Crystal  Space group  Method  Cohesive energy by diffusion Monte Carlo [eV per atom]  measured
alpha-cristobalite aluminum phosphate  -  diffusion Monte Carlo on cohesion (with LDA's fixed nodes)  5.92  -
BaSe  P63/mmc  diffusion Monte Carlo on cohesion (with LDA's fixed nodes)  4.48  BaSe (Fm-3m): cohesive energy = 186 kcal/mol (six-coordinate structure)
celestine (strontium sulfate)  -  diffusion Monte Carlo on cohesion (with LDA's fixed nodes)  5.01  -
Be9BO9N  P3m1  diffusion Monte Carlo on cohesion (with LDA's fixed nodes)  6.12  -
cristobalite-type BPO4  I-4  diffusion Monte Carlo on cohesion (with LDA's fixed nodes)  5.94  -
spinel magnesium scandium selenide  Fd-3m  diffusion Monte Carlo on cohesion (with LDA's fixed nodes)  4.61  -
LaScO3 (lanthanum scandate)  R3c  diffusion Monte Carlo on cohesion (with LDA's fixed nodes)  7.12  -
AsSeI  P3m1  diffusion Monte Carlo on cohesion (with LDA's fixed nodes)  2.20  -
chalcopyrite-type CuPN2  -  diffusion Monte Carlo on cohesion (with LDA's fixed nodes)  4.29  -
PbSb2O6-type calcium metaantimonate  -  diffusion Monte Carlo on cohesion (with LDA's fixed nodes)  4.86  -
anti-Ruddlesden–Popper Ca4As2O  I4/mmm  diffusion Monte Carlo on cohesion (with LDA's fixed nodes)  4.07  -
(C3H10N)(BF4)  P2_1/m  diffusion Monte Carlo on cohesion (with LDA's fixed nodes)  4.27  -
Mg3P2 (magnesium phosphide)  Ia-3  diffusion Monte Carlo on cohesion (with LDA's fixed nodes)  3.11  -
ICl3 (iodine trichloride)  P-1  diffusion Monte Carlo on cohesion (with LDA's fixed nodes)  1.54  -
SbTeBr  P3m1  diffusion Monte Carlo on cohesion (with LDA's fixed nodes)  2.45  -
K2B12H12 (potassium dodecahydro-closo-dodecaborate)  Fm-3  diffusion Monte Carlo on cohesion (with LDA's fixed nodes)  4.36  -